First-principles data

DFT-LDA run on Li2PrAlO4(102) (I-42m) finished: surface energy = 1.41 J/m2
r²SCAN run on TaWSi3P (Amm2), (100) surface finished: surface energy = 1.99 J/m2
r2SCAN+rVV10 run on LiAlS2(001) (P-4m2) finished: ionization energy = 4.20 eV
HSE06+D3 run on InNHCl (Pm) finished: calculated least direct gap = 1.29 eV, calculated band gap with spin-orbit coupling = 1.29 eV, density = 4.43 g/cm³, energy above competing phases = 68 meV/atom
r²SCAN run on Na3TlLa3YSe8 (R-3m) finished: binding energy of a hydrogen-like donor = 54.9 meV, orbital radius of a hydrogen-like donor = 8.8 Å, binding energy of a hydrogen-like acceptor = 34.3 meV, orbital radius of a hydrogen-like acceptor = 13.7 Å, static permittivity that screens a point charge = 15.5
HSE run on Cu2Pa4O11 (C2/c) finished: calculated least direct gap = 3.49 eV, calculated band gap with spin-orbit coupling = 3.32 eV, density = 7.58 g/cm³, energy above competing phases = 26 meV/atom
r2SCAN+U run on V2Mo3O12 (C2/c) finished: density = 3.28 g/cm³, energy above competing phases = 10 meV/atom
r2SCAN, against HSE06's band edges run on Be4Se3S (I-42m), arsenic replacing selenium (AsSe) finished: defect's deepest level, from the nearer band edge = 1.23 eV, defect's acceptor level, above the valence-band top = 1.23 eV, defect's classical barrier to capture = 1.79 eV, peak energy of the acceptor's emission = 1.80 eV
r2SCAN+rVV10 run on Ti2Pt2PbSn (P-4m2), (103) surface (remark: may be polar) finished: surface energy = 2.05 J/m2
r²SCAN run on Ba7Ta8O24(100) (Pm-3m) finished: surface energy = 1.21 J/m2
r2SCAN+rVV10 run on Cu2InAlTe4(001) (I-42m) finished: ionization energy = 4.81 eV
r²SCAN run on NiZnSi (F-43m), hydrogen interstitial defect (H_i) finished: binding energy of one added H atom = -1.15 eV, volume that one added H atom takes up = 1.5 Å³, change of the cell's net moment with one H atom added = 0.00 μB
HSE run on TlYO2 (R-3m) finished: calculated least direct gap = 2.42 eV, calculated band gap with spin-orbit coupling = 2.15 eV
r2SCAN+rVV10 run on HfSnSe3 (Pnma) finished: formation energy = -1.12 eV/atom
r2SCAN+rVV10 run on Cd2TeS (R3m) finished: formation energy = -0.60 eV/atom
r²SCAN run on Rb9Ti2O9 (P-1) finished: density = 3.78 g/cm³, cohesive energy = 4.17 eV/atom